Relaxed structures from a DFT study of interstitial C in Ga7AlAs8 (F-43m)

They can include metastable forms and reference structures, such as a clean host or a free molecule. Learned potentials proposed many of the starting structures, and made any amorphous part.

A periodic cell (Al4As32CGa28, charge +3, net moment 1 μB), relaxed in DD-RSH-CAM with forces of up to 0.13 eV/Å left:
65
Lattice="0 11.3396 0 -11.3396 0 0 0 0 11.3396" pbc="T T T"
Ga -8.54 2.831 0.017
Al -11.322 5.684 0.026
Ga -2.834 8.466 0.017
Al -5.674 11.332 0.022
As -7.134 1.383 1.389
As -9.931 4.254 1.416
As -7.094 7.05 1.433
As -1.412 7.075 1.417
As -9.956 9.911 1.433
As -4.283 9.873 1.389
As -1.652 1.563 1.596
As -4.104 4.014 1.596
C -3.141 2.526 2.447
Ga -8.555 0.014 2.825
Ga -8.541 5.663 2.846
Ga -5.652 8.452 2.825
Ga -0.002 8.464 2.846
Ga -11.31 2.885 2.891
Ga -5.94 2.872 2.856
Ga -2.782 5.696 2.891
Ga -2.793 11.065 2.857
As -4.048 1.618 3.965
As -7.121 9.886 4.168
As -9.95 1.394 4.263
As -7.162 4.306 4.332
As -1.348 4.318 4.303
As -9.897 7.108 4.262
As -4.273 7.056 4.263
As -1.36 9.843 4.332
Ga -8.564 2.825 5.666
Ga -2.77 2.896 5.674
Ga -11.286 5.721 5.715
Al -5.672 5.675 5.697
Ga -2.842 8.441 5.666
Ga -8.497 8.508 5.691
Ga -5.833 11.174 5.734
Al -11.331 11.333 5.696
As -7.092 1.441 7.05
As -4.226 9.914 7.049
As -1.41 1.421 7.066
As -9.903 4.266 7.107
As -4.245 4.256 7.067
As -7.075 7.095 7.094
As -1.4 7.102 7.108
As -9.91 9.931 7.095
Ga -2.84 0.023 8.45
Ga -5.644 2.826 8.45
Ga -0.006 2.843 8.463
Ga -8.5 5.694 8.51
Ga -2.823 5.66 8.464
Ga -11.311 8.505 8.51
Ga -5.685 8.52 8.503
Ga -8.485 11.32 8.503
As -9.93 1.448 9.895
As -4.309 1.358 9.875
As -7.111 4.177 9.883
As -1.352 4.314 9.881
As -9.925 7.08 9.94
As -4.218 7.076 9.896
As -7.072 9.932 9.942
As -1.489 9.895 9.882
Ga -2.831 2.834 11.066
Ga -5.829 5.767 11.146
Ga -11.238 11.176 11.145
Ga -8.504 8.501 11.325

A periodic cell (Al4As32CGa28), relaxed in DD-RSH-CAM with forces of up to 0.30 eV/Å left:
65
Lattice="0 11.3396 0 -11.3396 0 0 0 0 11.3396" pbc="T T T"
Ga -8.35 2.895 0.104
Al -11.305 5.771 0.051
As -4.283 9.925 1.321
As -1.406 1.435 1.383
As -4.261 4.244 1.383
As -9.902 4.28 1.401
As -7.088 7.095 1.372
As -1.434 7.122 1.41
As -9.931 9.932 1.36
As -7.018 1.393 1.452
Ga -2.875 11.333 2.735
Ga -8.553 0.001 2.824
Ga -11.324 2.852 2.818
Ga -5.659 2.851 2.847
Ga -2.833 5.631 2.82
Ga -8.489 5.683 2.823
Ga -11.308 8.483 2.786
Ga -5.677 8.513 2.781
As -1.472 9.853 4.093
As -4.245 1.411 4.191
As -4.298 7.041 4.199
As -9.924 7.063 4.236
As -7.124 9.899 4.205
As -10.033 1.357 4.274
As -7.12 4.234 4.258
As -1.449 4.177 4.274
Ga -5.707 0.011 5.563
Ga -8.564 2.784 5.646
Al -5.648 5.606 5.65
Ga -0.027 5.642 5.639
Ga -2.842 8.457 5.558
Al -0.327 11.331 5.593
Ga -2.759 2.595 5.727
Ga -8.529 8.492 5.655
C -1.719 1.095 6.543
As -4.298 9.88 6.945
As -9.981 10.001 6.946
As -7.078 1.429 7.039
As -4.171 4.19 7.028
As -7.046 7.081 7.034
As -1.402 7.12 7.034
As -9.927 4.259 7.093
As -0.519 1.135 7.981
Ga -2.892 0.061 8.213
Ga -8.55 0.04 8.425
Ga -2.845 5.718 8.424
Ga -11.307 8.569 8.427
Ga -5.667 2.874 8.456
Ga -8.486 5.71 8.48
Ga -5.675 8.525 8.478
Ga -11.174 3.207 8.942
As -4.22 1.424 9.806
As -7.11 9.963 9.845
As -1.415 10.023 9.8
As -7.059 4.292 9.893
As -9.933 7.126 9.882
As -4.235 7.121 9.874
As -9.733 1.501 10.043
As -1.508 4.467 10.064
Al -5.666 0.018 11.249
Ga -11.314 0.056 11.284
Ga -2.843 2.82 11.306
Ga -5.639 5.702 11.303
Ga -8.49 8.53 11.29
Ga -2.806 8.559 11.264

A periodic cell (Al4As32CGa28, net moment 2 μB), relaxed in HSE06 with forces of up to 0.16 eV/Å left:
65
Lattice="0 11.3396 0 -11.3396 0 0 0 0 11.3396" pbc="T T T"
Ga -8.579 2.817 0.015
Ga -2.833 2.84 0.01
Ga -5.67 5.673 0.012
Ga -2.813 8.585 0.02
As -7.116 1.387 1.362
As -1.4 1.414 1.404
As -9.942 4.265 1.408
As -4.244 4.261 1.416
As -7.094 7.107 1.404
As -1.381 7.126 1.372
As -9.912 9.932 1.389
As -4.255 9.943 1.411
Ga -11.313 2.827 2.816
Ga -5.698 2.803 2.766
Ga -8.536 5.686 2.795
Ga -2.794 5.712 2.785
Ga -11.317 8.52 2.822
Ga -5.675 8.535 2.812
Ga -8.507 11.336 2.828
Ga -2.819 11.319 2.802
As -4.268 1.371 4.149
As -7.138 4.23 4.138
As -1.364 4.281 4.175
As -9.914 7.104 4.248
As -4.225 7.137 4.175
As -1.398 9.929 4.24
As -9.925 1.405 4.253
As -7.091 9.926 4.254
Al -5.548 5.524 5.422
Ga -2.917 2.907 5.45
Ga -5.65 0.008 5.643
Ga -8.5 2.851 5.632
Ga -11.323 5.665 5.647
Ga -2.836 8.52 5.642
Al -0.035 0.034 5.675
Ga -8.451 8.462 5.682
C -4.272 4.188 6.028
As -1.504 1.518 7.005
As -6.956 6.967 6.994
As -9.904 9.936 7.047
As -7.073 1.437 7.06
As -9.905 4.257 7.065
As -1.396 7.108 7.059
As -4.245 9.929 7.065
As -4.44 4.503 7.833
Ga -0.014 2.84 8.445
Ga -5.648 8.464 8.449
Ga -8.494 0.004 8.471
Ga -2.822 0.032 8.453
Ga -8.458 5.675 8.458
Ga -11.309 8.529 8.476
Ga -5.812 2.706 8.721
Ga -2.65 5.86 8.733
As -9.94 1.418 9.872
As -9.894 7.09 9.875
As -7.078 9.896 9.86
As -1.407 9.95 9.878
As -4.232 1.356 9.973
As -1.347 4.235 9.971
As -7.174 4.254 10.006
As -4.245 7.175 10.007
Ga -11.332 0.007 11.309
Al -11.293 5.695 11.329
Ga -8.498 8.514 11.304
Al -5.693 11.289 11.323

A periodic cell (Al4As32CGa28, net moment 2 μB), relaxed in DD-RSH-CAM with forces of up to 0.13 eV/Å left:
65
Lattice="0 11.3396 0 -11.3396 0 0 0 0 11.3396" pbc="T T T"
Ga -8.582 2.817 0.016
Ga -2.834 2.84 0.01
Ga -5.67 5.673 0.011
Ga -2.813 8.587 0.02
As -7.114 1.383 1.358
As -1.4 1.414 1.403
As -9.945 4.269 1.409
As -4.244 4.262 1.416
As -7.094 7.107 1.402
As -1.377 7.125 1.368
As -9.912 9.932 1.388
As -4.257 9.946 1.412
Ga -11.315 2.825 2.819
Ga -5.697 2.801 2.765
Ga -8.537 5.689 2.796
Ga -2.793 5.712 2.783
Ga -11.316 8.521 2.823
Ga -5.679 8.534 2.814
Ga -8.506 11.335 2.829
Ga -2.817 11.32 2.804
As -7.138 4.23 4.138
As -4.269 1.371 4.152
As -1.364 4.285 4.178
As -4.225 7.136 4.178
As -1.394 9.931 4.244
As -9.928 1.4 4.258
As -9.914 7.106 4.251
As -7.092 9.925 4.257
Al -5.551 5.526 5.418
Ga -2.918 2.908 5.453
Ga -5.65 0.007 5.645
Ga -8.501 2.851 5.634
Ga -11.321 5.665 5.65
Ga -2.836 8.521 5.644
Al -0.037 0.034 5.678
Ga -8.448 8.458 5.687
C -4.277 4.191 6.024
As -1.504 1.518 7.001
As -6.947 6.96 6.99
As -9.905 9.939 7.042
As -7.071 1.439 7.059
As -9.904 4.258 7.067
As -1.396 7.108 7.057
As -4.246 9.929 7.067
As -4.449 4.513 7.825
Ga -0.013 2.839 8.444
Ga -5.648 8.461 8.449
Ga -8.494 0.005 8.468
Ga -2.822 0.032 8.452
Ga -8.455 5.676 8.457
Ga -11.308 8.529 8.474
Ga -5.811 2.707 8.721
Ga -2.649 5.859 8.732
As -9.939 1.417 9.87
As -9.896 7.087 9.876
As -7.075 9.898 9.858
As -1.406 9.95 9.875
As -4.234 1.35 9.976
As -1.342 4.234 9.972
As -7.176 4.255 10.008
As -4.246 7.175 10.007
Ga -11.332 0.006 11.308
Al -11.292 5.695 11.328
Ga -8.498 8.514 11.303
Al -5.694 11.286 11.323
